Relaxed structures from a DFT study of interstitial P in Ga7AlAs8 (F-43m)

They can include metastable forms and reference structures, such as a clean host or a free molecule. Learned potentials proposed many of the starting structures, and made any amorphous part.

A periodic cell (Al4As32Ga28P, charge +1), relaxed in HSE06:
65
Lattice="0 11.3396 0 -11.3396 0 0 0 0 11.3396" pbc="T T T"
Ga -5.719 5.687 0.008
Ga -0.06 0.898 0.06
P -0.623 10.158 0.62
As -7.079 1.422 1.379
As -9.883 4.298 1.409
As -4.332 4.319 1.441
As -1.426 7.034 1.419
As -7.061 7.117 1.431
As -9.851 9.652 1.449
As -4.218 9.922 1.362
As -1.591 1.854 1.592
Ga -2.749 11.325 2.743
Ga -8.536 0.034 2.77
Ga -5.662 2.805 2.842
Ga -8.46 5.68 2.84
Ga -5.636 8.55 2.823
Ga -11.288 3.023 2.947
Ga -2.857 5.677 2.854
Ga -11.327 8.347 2.932
As -9.943 1.421 4.226
As -4.213 1.383 4.211
As -7.065 4.242 4.243
As -1.367 9.922 4.213
As -7.097 9.958 4.206
As -1.443 4.317 4.328
As -9.87 7.022 4.323
As -4.259 7.116 4.257
Ga -8.49 2.819 5.635
Ga -8.464 8.514 5.647
Ga -2.825 8.549 5.634
Ga -5.655 0.016 5.651
Ga -2.845 2.806 5.66
Al -5.657 5.666 5.654
Ga -0.009 5.686 5.714
Al -11.329 11.332 5.657
As -9.892 4.264 7.038
As -7.083 1.415 7.078
As -1.383 1.421 7.076
As -4.247 4.243 7.063
As -7.062 7.093 7.061
As -1.431 7.114 7.057
As -9.9 9.92 7.058
As -4.21 9.958 7.092
Ga -0.003 2.918 8.434
Ga -11.246 8.413 8.428
Ga -2.774 0.032 8.533
Ga -5.639 2.817 8.486
Ga -8.463 5.649 8.461
Ga -2.843 5.681 8.456
Ga -5.65 8.514 8.461
Ga -8.481 11.298 8.479
As -9.813 1.58 9.808
As -1.448 9.653 9.848
As -4.226 1.422 9.941
As -7.039 4.264 9.888
As -1.415 4.299 9.883
As -9.893 7.021 9.891
As -4.328 7.019 9.868
As -7.061 9.918 9.899
Ga -8.432 8.414 11.246
Ga -8.435 2.917 11.337
Ga -2.95 3.023 11.29
Al -11.338 5.664 11.336
Ga -2.935 8.349 11.319
Al -5.66 11.333 11.324

A periodic cell (Al4As32Ga28P, net moment 1 μB), relaxed in HSE06 with forces of up to 0.16 eV/Å left:
65
Lattice="0 11.3396 0 -11.3396 0 0 0 0 11.3396" pbc="T T T"
As -4.232 4.15 1.337
As -7.157 7.039 1.33
As -7.094 1.373 1.404
As -1.422 1.373 1.401
As -9.922 4.204 1.388
As -1.386 7.06 1.387
As -9.922 9.896 1.396
As -4.238 9.873 1.406
Ga -2.7 5.51 2.723
Ga -5.768 8.485 2.718
Ga -11.334 2.792 2.811
Ga -5.674 2.8 2.807
Ga -8.509 5.616 2.812
Ga -11.311 8.466 2.817
Ga -8.541 11.328 2.824
Ga -2.838 11.305 2.831
P -4.711 6.303 3.478
As -9.955 1.377 4.237
As -4.254 1.384 4.234
As -7.154 4.151 4.242
As -9.9 7.056 4.234
As -7.12 9.919 4.214
As -1.349 9.931 4.221
As -1.374 4.195 4.261
As -4.682 7.922 5.089
Al -5.718 5.583 5.615
Ga -8.539 2.758 5.658
Ga -2.831 2.79 5.653
Ga -11.291 5.633 5.652
Ga -8.485 8.469 5.661
Al -11.321 11.319 5.679
Ga -5.649 11.292 5.657
Ga -2.575 8.639 5.86
As -4.24 4.239 7.04
As -7.085 1.371 7.059
As -1.409 1.393 7.085
As -9.912 4.206 7.079
As -7.109 7.018 7.093
As -1.331 7.024 7.13
As -9.904 9.892 7.077
As -4.204 9.997 7.181
Ga -11.332 2.808 8.493
Ga -5.679 2.82 8.461
Ga -8.524 5.634 8.51
Ga -2.839 5.64 8.492
Ga -11.302 8.484 8.519
Ga -5.661 8.477 8.475
Ga -8.491 11.31 8.498
Ga -2.816 0.046 8.578
As -9.923 1.378 9.909
As -4.295 1.395 9.921
As -7.089 4.22 9.905
As -1.424 4.209 9.903
As -9.945 7.039 9.921
As -4.254 7.055 9.905
As -7.089 9.876 9.906
As -1.409 9.895 9.92
Ga -8.495 2.789 11.316
Ga -2.838 2.752 11.286
Ga -5.659 5.622 11.32
Al -0.005 5.615 11.322
Ga -8.548 8.471 11.291
Ga -2.828 8.46 11.317
Ga -11.338 11.304 11.334
Al -5.688 11.285 11.337

A periodic cell (Al4As32Ga28P, charge -1), relaxed in HSE06:
65
Lattice="0 11.3396 0 -11.3396 0 0 0 0 11.3396" pbc="T T T"
Ga -5.672 5.632 0.009
Al -5.697 11.28 0.007
As -4.234 4.139 1.336
As -7.099 1.376 1.418
As -1.425 1.378 1.399
As -9.916 4.204 1.392
As -7.139 7.074 1.369
As -1.368 7.068 1.377
As -9.924 9.902 1.392
As -4.234 9.874 1.408
Ga -2.687 5.529 2.707
Ga -11.334 2.796 2.813
Ga -5.69 2.824 2.83
Ga -8.49 5.611 2.817
Ga -5.647 8.436 2.797
Ga -11.296 8.467 2.818
Ga -8.549 11.325 2.841
Ga -2.84 11.309 2.833
P -4.702 6.227 3.415
As -9.959 1.386 4.24
As -4.265 1.384 4.239
As -9.892 7.054 4.237
As -7.128 9.898 4.193
As -1.325 9.95 4.213
As -7.148 4.176 4.287
As -1.372 4.2 4.254
As -4.668 7.916 5.098
Al -5.63 5.663 5.567
Ga -5.665 11.265 5.644
Ga -8.545 2.77 5.654
Ga -2.837 2.798 5.651
Ga -11.292 5.635 5.655
Ga -8.479 8.469 5.677
Al -11.315 11.329 5.684
Ga -2.579 8.639 5.803
As -7.087 1.371 7.05
As -4.242 4.25 7.033
As -1.42 1.388 7.087
As -9.925 4.202 7.088
As -7.132 6.978 7.09
As -1.339 7.038 7.118
As -9.905 9.899 7.085
As -4.22 9.969 7.168
Ga -5.69 2.834 8.45
Ga -0.006 2.805 8.498
Ga -8.549 5.646 8.516
Ga -2.845 5.647 8.485
Ga -5.686 8.447 8.454
Ga -11.306 8.482 8.515
Ga -8.483 11.311 8.502
Ga -2.841 0.029 8.565
As -9.925 1.379 9.911
As -4.312 1.387 9.909
As -7.095 4.234 9.906
As -1.434 4.212 9.907
As -9.958 7.045 9.931
As -4.265 7.052 9.908
As -7.09 9.867 9.908
As -1.416 9.896 9.914
Ga -2.855 2.74 11.276
Ga -8.488 2.79 11.318
Al -0.002 5.611 11.324
Ga -8.545 8.46 11.305
Ga -2.832 8.46 11.317
Ga -0.004 11.304 11.332

A periodic cell (Al4As32Ga28P, charge -3), relaxed in HSE06:
65
Lattice="0 11.3396 0 -11.3396 0 0 0 0 11.3396" pbc="T T T"
Al -5.687 0.004 0.005
Ga -0.011 0.013 0.008
Al -0.023 5.679 0.026
Ga -8.485 8.487 0.01
Ga -2.81 8.479 0.02
As -4.25 4.248 1.2
As -9.932 4.236 1.346
As -4.258 9.905 1.344
As -7.063 1.438 1.437
As -1.433 1.415 1.435
As -7.08 7.065 1.437
As -9.928 9.912 1.403
As -1.478 7.015 1.478
Ga -8.504 0 2.814
Ga -11.255 2.813 2.826
Ga -8.634 5.685 2.816
Ga -0.019 8.478 2.81
Ga -5.676 8.576 2.83
Ga -2.809 11.192 2.81
Ga -5.579 2.912 2.886
Ga -2.961 5.54 2.962
As -4.187 1.184 4.189
As -7.306 4.304 4.205
As -9.915 1.365 4.258
P -4.331 4.197 4.334
As -1.2 4.249 4.253
As -9.928 7.157 4.256
As -4.278 7.272 4.278
As -7.122 9.938 4.25
As -1.341 9.906 4.256
Ga -8.556 2.853 5.646
Ga -2.885 2.912 5.583
Al -5.612 5.596 5.612
Ga -5.645 11.298 5.647
Al -0.002 0.004 5.686
Ga -11.258 5.685 5.682
Ga -8.484 8.508 5.677
Ga -2.827 8.575 5.674
As -7.046 1.458 7.047
As -1.434 1.437 7.062
As -9.909 4.253 7.127
As -7.058 7.067 7.06
As -1.439 7.066 7.083
As -9.911 9.928 7.094
As -4.246 9.936 7.121
As -4.208 4.304 7.31
Ga -8.468 0.031 8.47
Ga -2.814 0.001 8.504
Ga -11.334 2.82 8.486
Ga -8.505 5.696 8.502
Ga -5.676 8.51 8.484
Ga -0.007 8.486 8.485
Ga -5.647 2.853 8.56
Ga -2.816 5.683 8.637
As -9.912 1.406 9.913
As -4.259 1.363 9.917
As -1.342 4.238 9.934
As -7.13 4.255 9.908
As -9.938 7.089 9.94
As -4.255 7.158 9.929
As -7.092 9.927 9.913
As -1.404 9.909 9.925
Ga -8.486 2.82 11.334
Ga -2.823 2.812 11.255
Ga -5.681 5.683 11.256

A periodic cell (Al4As32Ga28P, charge -2, net moment 1 μB), relaxed in HSE06:
65
Lattice="0 11.3396 0 -11.3396 0 0 0 0 11.3396" pbc="T T T"
Ga -0.005 0.002 0.007
Al -0.025 5.682 0.029
Ga -8.49 8.494 0
Ga -2.811 8.472 0.009
As -4.256 4.239 1.266
As -4.251 9.914 1.333
As -7.084 1.426 1.418
As -1.429 1.405 1.428
As -9.936 4.24 1.357
As -7.073 7.083 1.425
As -9.923 9.909 1.408
As -1.479 7.023 1.478
Ga -8.521 0.007 2.82
Ga -11.29 2.821 2.823
Ga -8.592 5.68 2.792
Ga -0.007 8.469 2.811
Ga -5.682 8.601 2.813
Ga -2.797 11.194 2.802
Ga -5.594 2.829 2.868
Ga -2.986 5.602 2.973
As -4.196 1.189 4.199
As -7.236 4.311 4.21
As -9.927 7.113 4.25
As -7.137 9.938 4.245
As -9.921 1.393 4.255
As -1.284 4.241 4.256
As -4.279 7.325 4.281
As -1.327 9.912 4.253
P -4.372 4.244 4.365
Ga -8.519 2.841 5.641
Ga -2.878 2.83 5.606
Al -5.618 5.679 5.63
Al -11.328 0.011 5.684
Ga -11.288 5.666 5.683
Ga -8.5 8.497 5.67
Ga -2.81 8.6 5.683
Ga -5.656 11.279 5.654
As -7.046 1.438 7.05
As -1.417 1.426 7.085
As -9.895 4.248 7.102
As -7.08 7.081 7.082
As -1.425 7.081 7.076
As -9.911 9.924 7.087
As -4.245 9.938 7.133
As -4.208 4.309 7.251
Ga -8.47 0.015 8.472
Ga -2.82 0.004 8.519
Ga -11.315 2.825 8.491
Ga -5.641 2.841 8.528
Ga -8.512 5.686 8.51
Ga -5.669 8.499 8.498
Ga 0 8.494 8.492
Ga -2.79 5.68 8.602
As -9.91 1.395 9.911
As -4.252 1.388 9.921
As -7.11 4.248 9.897
As -1.347 4.239 9.935
As -9.94 7.088 9.941
As -4.249 7.119 9.928
As -7.085 9.924 9.912
As -1.407 9.911 9.925
Al -5.682 0.01 11.33
Ga -8.496 2.826 11.321
Ga -2.819 2.82 11.28
Ga -5.685 5.668 11.28

A periodic cell (Al4As32Ga28P, charge +1), relaxed in DD-RSH-CAM:
65
Lattice="0 11.3396 0 -11.3396 0 0 0 0 11.3396" pbc="T T T"
Ga -5.723 5.689 0.009
Ga -0.063 0.899 0.063
P -0.637 10.156 0.634
As -7.077 1.42 1.376
As -9.882 4.299 1.406
As -4.337 4.32 1.444
As -1.424 7.031 1.417
As -7.063 7.123 1.434
As -9.858 9.658 1.442
As -4.217 9.925 1.357
As -1.599 1.86 1.599
Ga -2.747 11.323 2.742
Ga -8.542 0.033 2.763
Ga -5.661 2.8 2.843
Ga -8.459 5.681 2.84
Ga -5.635 8.555 2.824
Ga -2.857 5.675 2.855
Ga -11.326 8.346 2.93
Ga -11.287 3.026 2.95
As -9.946 1.415 4.226
As -4.211 1.375 4.209
As -7.061 4.243 4.244
As -1.363 9.925 4.213
As -7.1 9.963 4.202
As -1.445 4.318 4.333
As -9.869 7.021 4.324
As -4.262 7.113 4.26
Ga -8.489 2.816 5.633
Ga -8.462 8.516 5.644
Ga -2.826 8.553 5.633
Ga -5.655 0.014 5.651
Ga -2.846 2.801 5.658
Al -5.658 5.665 5.654
Ga -0.01 5.688 5.718
Al -11.33 11.331 5.656
As -9.889 4.262 7.036
As -7.083 1.414 7.078
As -1.379 1.419 7.074
As -4.248 4.243 7.059
As -7.059 7.093 7.057
As -1.433 7.121 7.059
As -9.902 9.923 7.053
As -4.205 9.963 7.095
Ga 0 2.916 8.434
Ga -11.244 8.416 8.43
Ga -2.767 0.032 8.538
Ga -5.636 2.814 8.486
Ga -8.462 5.649 8.46
Ga -2.843 5.682 8.455
Ga -5.648 8.516 8.459
Ga -8.48 11.294 8.477
As -9.809 1.572 9.805
As -4.227 1.416 9.945
As -7.037 4.262 9.886
As -1.411 4.3 9.882
As -9.897 7.016 9.895
As -4.33 7.018 9.866
As -1.441 9.66 9.854
As -7.056 9.921 9.9
Ga -8.434 8.417 11.244
Ga -8.436 2.915 11.334
Ga -2.953 3.026 11.289
Al 0 5.66 11.337
Ga -2.934 8.348 11.318
Al -5.66 11.333 11.326

A periodic cell (Al4As32Ga28P, net moment 1 μB), relaxed in DD-RSH-CAM with forces of up to 0.12 eV/Å left:
65
Lattice="0 11.3396 0 -11.3396 0 0 0 0 11.3396" pbc="T T T"
Al -5.688 11.283 0
As -4.231 4.155 1.339
As -7.158 7.041 1.329
As -7.09 1.372 1.402
As -1.423 1.373 1.401
As -9.922 4.207 1.385
As -1.384 7.062 1.384
As -9.923 9.897 1.395
As -4.24 9.874 1.404
Ga -2.697 5.512 2.729
Ga -5.766 8.483 2.721
Ga -11.336 2.795 2.81
Ga -5.672 2.802 2.807
Ga -8.508 5.618 2.811
Ga -11.308 8.466 2.817
Ga -8.544 11.331 2.824
Ga -2.841 11.307 2.831
P -4.721 6.296 3.477
As -9.961 1.377 4.239
As -4.257 1.384 4.234
As -7.152 4.153 4.243
As -9.897 7.057 4.233
As -7.12 9.92 4.21
As -1.347 9.933 4.218
As -1.373 4.196 4.267
As -4.687 7.917 5.093
Al -5.717 5.581 5.617
Ga -8.539 2.757 5.661
Ga -2.832 2.788 5.653
Ga -11.286 5.633 5.651
Ga -8.484 8.471 5.659
Al -11.322 11.317 5.68
Ga -5.649 11.288 5.654
Ga -2.57 8.635 5.861
As -4.24 4.242 7.037
As -7.082 1.369 7.058
As -1.406 1.39 7.082
As -9.91 4.206 7.08
As -7.106 7.016 7.09
As -1.328 7.017 7.132
As -9.904 9.895 7.074
As -4.203 9.996 7.178
Ga -11.332 2.808 8.493
Ga -5.679 2.822 8.46
Ga -8.524 5.633 8.512
Ga -2.841 5.641 8.494
Ga -11.303 8.485 8.518
Ga -5.66 8.476 8.472
Ga -8.49 11.311 8.498
Ga -2.816 0.047 8.579
As -9.923 1.378 9.909
As -4.301 1.393 9.925
As -7.086 4.221 9.906
As -1.422 4.213 9.905
As -9.95 7.035 9.924
As -4.257 7.056 9.905
As -7.085 9.877 9.906
As -1.409 9.894 9.92
Ga -8.494 2.789 11.315
Ga -2.838 2.753 11.287
Ga -5.659 5.625 11.323
Al -0.007 5.614 11.324
Ga -8.55 8.472 11.289
Ga -2.83 8.46 11.316
Ga -11.338 11.305 11.333

A periodic cell (Al4As32Ga28P, charge -1), relaxed in DD-RSH-CAM:
65
Lattice="0 11.3396 0 -11.3396 0 0 0 0 11.3396" pbc="T T T"
Ga -5.672 5.633 0.011
Al -5.699 11.278 0.009
As -4.234 4.143 1.34
As -7.095 1.375 1.417
As -1.426 1.379 1.399
As -9.915 4.207 1.39
As -7.14 7.076 1.369
As -1.364 7.071 1.373
As -9.923 9.903 1.39
As -4.237 9.877 1.405
Ga -2.683 5.534 2.709
Ga -11.336 2.799 2.813
Ga -5.689 2.825 2.832
Ga -8.488 5.612 2.817
Ga -5.646 8.434 2.797
Ga -11.292 8.467 2.818
Ga -8.55 11.326 2.84
Ga -2.842 11.311 2.833
P -4.709 6.221 3.416
As -9.965 1.385 4.242
As -4.268 1.383 4.24
As -9.889 7.055 4.237
As -7.127 9.897 4.189
As -1.319 9.956 4.208
As -7.148 4.177 4.29
As -1.373 4.202 4.259
As -4.669 7.911 5.102
Ga -2.839 2.797 5.65
Al -5.634 5.661 5.569
Ga -5.665 11.26 5.642
Ga -8.546 2.767 5.657
Ga -11.288 5.635 5.655
Ga -8.475 8.469 5.675
Al -11.315 11.328 5.685
Ga -2.571 8.64 5.801
As -7.083 1.368 7.048
As -4.244 4.254 7.029
As -1.418 1.386 7.083
As -9.926 4.2 7.09
As -7.133 6.972 7.088
As -1.338 7.033 7.118
As -9.904 9.901 7.082
As -4.218 9.965 7.165
Ga -5.691 2.836 8.448
Ga -5.686 8.444 8.45
Ga -0.007 2.804 8.499
Ga -8.552 5.644 8.52
Ga -2.848 5.648 8.485
Ga -11.307 8.484 8.513
Ga -8.481 11.311 8.502
Ga -2.842 0.029 8.566
As -9.924 1.379 9.91
As -4.319 1.385 9.913
As -7.093 4.235 9.907
As -1.433 4.216 9.909
As -9.965 7.042 9.935
As -4.268 7.052 9.908
As -7.084 9.867 9.908
As -1.416 9.895 9.913
Ga -2.855 2.741 11.277
Ga -8.487 2.79 11.317
Al -0.004 5.609 11.326
Ga -8.545 8.461 11.303
Ga -2.834 8.46 11.315
Ga -0.005 11.305 11.331

A periodic cell (Al4As32Ga28P, charge -3), relaxed in DD-RSH-CAM:
65
Lattice="0 11.3396 0 -11.3396 0 0 0 0 11.3396" pbc="T T T"
Al -5.69 0.002 0.004
Ga -0.012 0.015 0.008
Al -0.024 5.681 0.028
Ga -8.483 8.486 0.011
Ga -2.808 8.478 0.021
As -4.252 4.248 1.202
As -9.934 4.238 1.342
As -4.261 9.908 1.34
As -7.062 1.436 1.433
As -1.435 1.416 1.437
As -7.079 7.063 1.44
As -9.929 9.911 1.401
As -1.479 7.011 1.479
Ga -8.505 -0.001 2.811
Ga -11.256 2.812 2.825
Ga -8.637 5.685 2.814
Ga -0.019 8.477 2.808
Ga -5.677 8.577 2.829
Ga -2.809 11.192 2.809
Ga -5.585 2.908 2.882
Ga -2.961 5.54 2.962
As -4.185 1.192 4.188
As -7.3 4.306 4.203
As -9.917 1.36 4.262
P -4.335 4.196 4.338
As -1.202 4.248 4.254
As -9.928 7.159 4.256
As -4.28 7.268 4.28
As -7.122 9.94 4.251
As -1.337 9.909 4.259
Ga -8.555 2.853 5.645
Ga -2.881 2.908 5.588
Al -5.614 5.596 5.614
Ga -5.644 11.303 5.646
Al -0.001 0.002 5.689
Ga -11.258 5.686 5.683
Ga -8.483 8.509 5.678
Ga -2.826 8.577 5.674
As -7.044 1.462 7.046
As -1.43 1.435 7.061
As -9.908 4.253 7.128
As -7.055 7.065 7.057
As -1.442 7.063 7.082
As -9.911 9.931 7.093
As -4.247 9.939 7.121
As -4.206 4.305 7.304
Ga -8.466 0.033 8.468
Ga -2.812 0 8.504
Ga -11.332 2.819 8.487
Ga -8.506 5.698 8.502
Ga -5.676 8.51 8.483
Ga -0.009 8.485 8.483
Ga -5.646 2.853 8.56
Ga -2.814 5.683 8.639
As -9.911 1.405 9.912
As -4.262 1.358 9.92
As -1.337 4.239 9.937
As -7.131 4.255 9.907
As -9.942 7.088 9.943
As -4.256 7.161 9.929
As -7.092 9.929 9.913
As -1.403 9.908 9.925
Ga -8.486 2.819 11.333
Ga -2.823 2.812 11.255
Ga -5.682 5.684 11.255

A periodic cell (Al4As32Ga28P, charge -2, net moment 1 μB), relaxed in DD-RSH-CAM:
65
Lattice="0 11.3396 0 -11.3396 0 0 0 0 11.3396" pbc="T T T"
Ga -0.005 0.004 0.007
Al -0.027 5.684 0.031
Ga -8.489 8.493 0.001
Ga -2.809 8.471 0.009
As -4.257 4.238 1.27
As -4.254 9.916 1.327
As -7.083 1.423 1.414
As -1.431 1.407 1.43
As -9.938 4.242 1.353
As -7.071 7.081 1.427
As -9.924 9.908 1.406
As -1.479 7.019 1.479
Ga -8.523 0.008 2.819
Ga -11.291 2.821 2.823
Ga -8.593 5.68 2.791
Ga -0.006 8.467 2.809
Ga -5.684 8.603 2.812
Ga -2.796 11.191 2.8
Ga -5.597 2.823 2.867
Ga -2.987 5.605 2.974
As -4.195 1.19 4.198
As -7.227 4.314 4.209
As -7.139 9.94 4.245
As -9.924 1.391 4.258
As -1.289 4.24 4.257
As -9.926 7.113 4.25
As -4.282 7.325 4.284
As -1.321 9.915 4.255
P -4.376 4.245 4.369
Ga -8.517 2.842 5.639
Ga -2.877 2.824 5.608
Al -5.62 5.683 5.632
Al -11.327 0.01 5.686
Ga -11.288 5.666 5.683
Ga -8.5 8.497 5.67
Ga -2.808 8.603 5.684
Ga -5.656 11.279 5.655
As -7.044 1.44 7.049
As -1.413 1.423 7.083
As -9.894 4.248 7.101
As -7.079 7.08 7.08
As -1.427 7.079 7.075
As -9.912 9.926 7.087
As -4.245 9.94 7.134
As -4.207 4.312 7.243
Ga -8.469 0.017 8.471
Ga -2.818 0.004 8.52
Ga -11.313 2.824 8.491
Ga -5.639 2.842 8.527
Ga -8.513 5.688 8.51
Ga -5.669 8.499 8.499
Ga -0.001 8.493 8.491
Ga -2.788 5.679 8.604
As -9.909 1.394 9.91
As -4.256 1.385 9.924
As -7.111 4.247 9.896
As -1.342 4.24 9.937
As -9.944 7.085 9.945
As -4.249 7.119 9.928
As -7.083 9.926 9.913
As -1.405 9.91 9.926
Al -5.685 0.009 11.33
Ga -8.496 2.825 11.319
Ga -2.819 2.821 11.281
Ga -5.685 5.668 11.28

A periodic cell (Al4As32Ga28P, charge +1), relaxed in HSE06 with forces of up to 0.11 eV/Å left:
65
Lattice="0 11.3396 0 -11.3396 0 0 0 0 11.3396" pbc="T T T"
Ga -8.527 2.818 0.035
Al -0.029 5.655 0.002
Ga -2.932 8.41 0
Al -5.686 11.314 0.003
P -5.077 6.267 1.212
As -7.11 1.389 1.409
As -1.459 1.432 1.385
As -9.954 4.235 1.412
As -1.456 7.048 1.419
As -9.907 9.884 1.385
As -4.294 9.885 1.419
As -4.243 4.161 1.7
As -7.182 7.102 1.702
Ga -0.019 2.802 2.826
Ga -0.026 8.498 2.793
Ga -8.542 11.327 2.827
Ga -2.846 11.315 2.794
Ga -5.783 2.745 2.938
Ga -8.596 5.56 2.94
Ga -2.745 5.65 2.979
Ga -5.692 8.597 2.981
As -9.965 1.381 4.242
As -4.244 1.389 4.233
As -9.952 7.101 4.232
As -1.422 9.92 4.22
As -7.124 4.217 4.33
As -1.347 4.21 4.317
As -4.248 7.093 4.298
As -7.134 9.994 4.314
Ga -5.682 0.059 5.659
Ga -8.559 2.783 5.682
Ga -2.826 2.789 5.656
Ga -11.281 5.662 5.658
Al -5.675 5.668 5.676
Ga -8.553 8.516 5.657
Ga -2.82 8.523 5.672
Al -0.026 11.317 5.673
As -4.248 4.218 7.037
As -7.126 7.093 7.038
As -1.32 7.117 7.011
As -4.225 10.022 7.014
As -7.122 1.392 7.084
As -1.429 1.39 7.101
As -9.951 4.219 7.085
As -9.955 9.912 7.101
Ga -2.711 5.629 8.303
Ga -5.716 8.632 8.303
Ga -5.661 2.776 8.427
Ga -8.567 5.68 8.428
Ga -2.835 0 8.541
Ga -0.024 2.813 8.515
Ga -0.006 8.507 8.542
Ga -8.528 11.315 8.512
As -4.074 7.27 9.455
As -7.184 4.157 9.766
As -9.93 1.409 9.927
As -4.292 1.415 9.934
As -1.443 4.264 9.899
As -9.929 7.05 9.934
As -7.078 9.901 9.9
As -1.463 9.881 9.96
Ga -5.591 5.752 10.436
Ga -2.893 2.878 11.31
Ga -8.465 8.448 11.308
Ga -0.02 11.322 11.325

A periodic cell (Al4As32Ga28P, net moment 1 μB), relaxed in DD-RSH-CAM:
65
Lattice="0 11.3396 0 -11.3396 0 0 0 0 11.3396" pbc="T T T"
Ga -11.272 0.018 0.027
Al -5.628 0.008 0.002
Ga -2.814 2.865 0.02
Ga -5.624 5.652 0.041
Ga -8.47 8.532 0.008
As -2.239 6.265 0.909
P -0.636 7.851 0.942
As -7.079 1.419 1.375
As -1.38 1.435 1.416
As -9.911 4.315 1.413
As -7.048 7.103 1.419
As -4.202 9.945 1.433
As -4.349 4.12 1.504
As -9.804 10.006 1.465
Ga -2.784 0.028 2.847
Ga -11.303 2.858 2.821
Ga -8.466 5.694 2.839
Ga -5.628 8.509 2.832
Ga -8.428 0.057 2.852
Ga -5.734 2.746 2.879
Ga -2.995 5.509 3.039
Ga -11.197 8.636 2.97
As -7.031 9.946 4.249
As -9.889 1.442 4.251
As -4.23 1.41 4.274
As -1.357 4.247 4.299
As -7.067 4.261 4.265
As -9.872 7.09 4.292
As -4.257 7.117 4.324
As -1.392 9.96 4.298
Al -11.29 0.018 5.666
Ga -8.482 2.848 5.681
Ga -2.814 2.843 5.679
Ga -11.303 5.691 5.709
Al -5.648 5.66 5.687
Ga -8.459 8.532 5.665
Ga -2.792 8.518 5.706
Ga -5.628 11.332 5.696
As -1.371 1.426 7.039
As -7.046 7.101 7.045
As -7.048 1.432 7.088
As -9.885 4.258 7.098
As -4.221 4.266 7.098
As -1.382 7.102 7.12
As -4.217 9.926 7.114
As -9.866 9.962 7.077
Ga -8.453 0.021 8.519
Ga -2.802 0.056 8.468
Ga -11.315 2.81 8.475
Ga -5.63 2.837 8.517
Ga -8.426 5.676 8.463
Ga -2.793 5.666 8.53
Ga -11.267 8.524 8.492
Ga -5.668 8.499 8.487
As -9.886 1.435 9.918
As -4.211 1.424 9.934
As -1.34 4.231 9.905
As -7.038 4.273 9.916
As -9.82 7.091 9.865
As -4.251 7.102 9.909
As -7.036 9.935 9.927
As -1.343 10.01 9.852
Ga -2.819 8.641 11.228
Ga -8.49 2.882 11.329
Al -11.259 5.727 11.264

A periodic cell (Al4As32Ga28P, charge +1), relaxed in r2SCAN with forces of up to 0.14 eV/Å left:
65
Lattice="0 11.3396 0 -11.3396 0 0 0 0 11.3396" pbc="T T T"
Ga -8.519 2.825 0.034
Al -0.027 5.649 0.008
Al -5.695 11.317 0.006
P -5.074 6.268 1.211
As -7.114 1.394 1.419
As -1.464 1.435 1.382
As -9.95 4.228 1.418
As -1.459 7.046 1.415
As -9.91 9.88 1.383
As -4.299 9.887 1.416
As -4.232 4.159 1.703
As -7.184 7.107 1.7
Ga -0.017 2.796 2.828
Ga -0.033 8.498 2.788
Ga -8.547 11.327 2.828
Ga -2.842 11.308 2.788
Ga -5.77 2.744 2.936
Ga -8.599 5.57 2.937
Ga -2.742 5.656 2.984
Ga -5.692 8.601 2.981
As -4.238 1.379 4.231
As -9.965 7.101 4.233
As -1.421 9.919 4.222
As -9.962 1.381 4.251
As -7.128 4.214 4.316
As -1.347 4.204 4.316
As -4.257 7.089 4.302
As -7.138 9.998 4.318
Ga -5.673 0.051 5.662
Ga -8.557 2.785 5.683
Ga -2.832 2.788 5.656
Ga -11.294 5.667 5.663
Al -5.682 5.66 5.676
Ga -8.555 8.51 5.655
Ga -2.824 8.518 5.664
Al -0.028 11.315 5.678
As -4.253 4.212 7.04
As -7.128 7.092 7.038
As -1.327 7.127 7.023
As -4.215 10.016 7.02
As -7.119 1.384 7.08
As -1.427 1.399 7.098
As -9.957 4.224 7.08
As -9.941 9.918 7.098
Ga -2.71 5.622 8.302
Ga -5.715 8.632 8.302
Ga -5.665 2.773 8.43
Ga -8.567 5.679 8.429
Ga -2.829 0.006 8.538
Ga -0.024 2.82 8.516
Ga -11.334 8.514 8.537
Ga -8.524 11.319 8.519
As -4.063 7.276 9.45
As -7.173 4.17 9.77
As -9.933 1.413 9.934
As -4.298 1.405 9.93
As -1.446 4.263 9.905
As -9.937 7.045 9.931
As -7.079 9.895 9.903
As -1.458 9.883 9.951
Ga -5.574 5.76 10.435
Ga -2.904 2.871 11.303
Ga -8.474 8.441 11.304
Ga -2.927 8.42 11.336
Ga -0.022 11.322 11.327
